Task: estimate the r²SCAN+rVV10 result for Cs2ZnI2Br2 [Ama2].
Answer: nearest neighbours (Zn–Br) 2.41 Å, nearest neighbours (Zn–I) 2.61 Å and nearest neighbours (Cs–Br) 3.47 Å

Q: What does r²SCAN+rVV10 give for Rb2BaInSb2 [Pmc21]?
A: The mean Bader basin volume (Rb) is 31.8 Å³, the mean Bader basin volume (Ba) is 30.8 Å³, the mean Bader basin volume (In) is 33.1 Å³ and the mean Bader basin volume (Sb) is 53.4 Å³.

Task: estimate the r2SCAN result for Sc2Ti2GeSi [P4mm].
Answer: Neel temperature 93 K, mean field temperature 225 K, Curie Weiss temperature 205 K and magnon bandwidth 618 meV

Q: What does r2SCAN give for potassium strontium osmium oxide (KSr2OsO5) [Immm]?
A: The mean Bader basin volume (K) is 19.3 Å³, the mean Bader basin volume (Sr) is 16.8 Å³, the mean Bader basin volume (Os) is 10.7 Å³ and the mean Bader basin volume (O) is 14.6 Å³.

Task: estimate the r2SCAN result for intermetallic La2Au3Zn2 [Cmcm].
Answer: interband ε2 (0.5 eV) 114, interband ε2 (0.75 eV) 65, interband ε2 (1 eV) 45, interband ε2 (1.25 eV) 30, interband ε2 (1.5 eV) 20 and interband ε2 (2 eV) 14

Task: estimate the r2SCAN result for Ti6Si2B [P-62m].
Answer: permittivity at 633 nm (ε1) -6.5 and permittivity at 633 nm (ε2) 20

Task: estimate the r2SCAN result for intermetallic HfTiMn [Amm2].
Answer: volume 17 Å³/atom

Q: What does r2SCAN give for intermetallic MgPd4Cu3 [P4/mmm]?
A: The elastic constant (C11) is 258 GPa, the elastic constant (C12) is 66.6 GPa, the elastic constant (C13) is 137 GPa, the elastic constant (C33) is 183 GPa, the elastic constant (C44) is 94.0 GPa and the elastic constant (C66) is 22.3 GPa.

Q: What does r2SCAN give for YPt4Ga6 [P-6m2]?
A: The volume is 17 Å³/atom.

Q: What does r2SCAN give for indium sulphide (In2S3) [R-3]?
A: The electron density of states mass is 0.14 m_e, the effective density of conduction states at 300 K is 1.4e+18 per cm³, the distance to the next conduction band is 2.14 eV, the hole mass is 1.0 m_e, the hole density of states mass is 4.8 m_e and the effective density of valence states at 300 K is 2.6e+20 per cm³.

Task: estimate the r²SCAN+rVV10 result for K3AgPu2S6 [C2/m].
Answer: site moments (Ag) -0.04 μB and site moments (Pu) 4.05 μB

Task: estimate the r2SCAN result for lanthanum zirconium nitride (La3ZrN4) [Cmmm].
Answer: unscreened plasma energy of free electrons 4.01 eV, least unscreened plasma energy over polarisations 3.82 eV, lowest plasmon 1.34 eV, width of clear window above plasmon 0.06 eV, sunlight absorbed by an opaque piece 64 % and daylight through a 10 nm film 67 %

Task: estimate the r²SCAN+rVV10 result for gold ruthenium telluride (AuRuTe4) [P2/m].
Answer: wavelength (dip in reflectance) 460 nm and reflectance (dip in reflectance) 46 %

Q: What does HSE06 give for TlBiTeSe [R3m]?
A: The calculated band gap is 0.7 eV.

Q: What does r2SCAN give for intermetallic Y8NiPd2 [C2/m]?
A: The elastic constant (C11) is 85.1 GPa, the elastic constant (C12) is 34.6 GPa, the elastic constant (C13) is 47.1 GPa, the elastic constant (C22) is 92.8 GPa, the elastic constant (C23) is 39.0 GPa and the elastic constant (C33) is 84.9 GPa.

Task: estimate the r²SCAN+rVV10 result for Y2CuScTe5 [Cmc21].
Answer: electrons per atom (filled shells, Y 4d) 1.9, electrons per atom (filled shells, Cu 3d) 9.8, band centre from the valence band top (filled shells, Cu 3d) -2.78 eV, electrons per atom (filled shells, Sc 3d) 1.8, band centre from the valence band top (filled shells, Sc 3d) -2.69 eV and electrons per atom (filled shells, Te 5s) 1.7